Calculated properties

[PET-OMat-S (machine-learned potential)] GaAgAu2 (P4/mmm): C11 = 85.87 GPa, C12 = 83.13 GPa, C13 = 92.83 GPa, C33 = 137.8 GPa, C44 = -5.16 GPa